* Co(NO3)2·2H2O (No. 14): r²SCAN+U+rVV10 one-dimensional rms displacement of Co atoms at 298 K 0.105 Å, one-dimensional rms displacement of N atoms at 298 K 0.113 Å, one-dimensional rms displacement of H atoms at 298 K 0.206 Å, one-dimensional rms displacement of O atoms at 298 K 0.133 Å
* laihunite (Fe3Si2O8): r²SCAN+U one-dimensional rms displacement of Fe atoms at 298 K 0.069 Å, one-dimensional rms displacement of Si atoms at 298 K 0.063 Å, one-dimensional rms displacement of O atoms at 298 K 0.077 Å
* La6WO12 (No. 148): r2SCAN meta-GGA one-dimensional rms displacement of La atoms at 298 K 0.072 Å, one-dimensional rms displacement of W atoms at 298 K 0.061 Å, one-dimensional rms displacement of O atoms at 298 K 0.089 Å
* Ba4CuSb3O12 (No. 229): r2SCAN meta-GGA one-dimensional rms displacement of Ba atoms at 298 K 0.081 Å, one-dimensional rms displacement of Cu atoms at 298 K 0.105 Å, one-dimensional rms displacement of Sb atoms at 298 K 0.056 Å, one-dimensional rms displacement of O atoms at 298 K 0.093 Å
* orthorhombic perovskite HoGaO3: r2SCAN meta-GGA one-dimensional rms displacement of Ho atoms at 298 K 0.064 Å, one-dimensional rms displacement of Ga atoms at 298 K 0.059 Å, one-dimensional rms displacement of O atoms at 298 K 0.071 Å
* lead formate (No. 19): r²SCAN+rVV10 one-dimensional rms displacement of Pb atoms at 298 K 0.124 Å, one-dimensional rms displacement of H atoms at 298 K 0.230 Å, one-dimensional rms displacement of C atoms at 298 K 0.131 Å, one-dimensional rms displacement of O atoms at 298 K 0.149 Å
* KCu3S2 (No. 12): r2SCAN meta-GGA one-dimensional rms displacement of K atoms at 298 K 0.135 Å, one-dimensional rms displacement of Cu atoms at 298 K 0.144 Å, one-dimensional rms displacement of S atoms at 298 K 0.114 Å
* MgRhF6 (R-3): r2SCAN meta-GGA one-dimensional rms displacement of Mg atoms at 298 K 0.096 Å, one-dimensional rms displacement of Rh atoms at 298 K 0.081 Å, one-dimensional rms displacement of F atoms at 298 K 0.115 Å